formula	symmetry	case	theory	remark	result
KPSSe2	Immm	-	PBEsol	doubtful	hole effective mass (harmonic mean over directions) 0.631 mₑ
Mg3 N4 Sn1 Sr1	Cm, monoclinic	(001) in-plane biaxial strain of +2.25%	HSE06	-	calculated energy gap 2.1 eV
SnGeO4	I-4m2	at 20 GPa	PBEsol+D3(BJ)	-	calculated energy gap 1.9 eV
C3 Nb1 Ta3 W2	P3m1, trigonal	-	TM	-	N(E) within ~0.2 eV of EF 0.350 states/eV per atom
Cu3 Ti1	Fm-3m, cubic	-	PET-OMat-S (machine-learned potential)	-	G_VRH 37.48 GPa; polycrystalline Young's modulus (Hill) 103.1 GPa; elastic modulus C11 228.2 GPa; elastic modulus C12 52.26 GPa; elastic modulus C13 131.8 GPa; elastic modulus C33 149.2 GPa
N3 Ta1 Ti2	Amm2, orthorhombic	-	PBEsol	-	N(E) within ~0.2 eV of EF 0.691 states/eV per atom; G_VRH 188.0 GPa; polycrystalline Young's modulus (Hill) 465.8 GPa; polarization-averaged intraband plasma energy 3.765 eV; mean ρ0 × λ over crystal directions 10.72 10⁻¹⁶ Ω m²; Voigt-Reuss-Hill Poisson ratio ν_VRH 0.239
K1 Li3 O2	Pn-3m, cubic	-	r²SCAN	-	formation energy -1.3 eV atom⁻¹
C15b CaMgNi4	-	-	PET-OMat-S (machine-learned potential)	without LO-TO splitting	highest-frequency Γ mode without LO–TO splitting 288 1/cm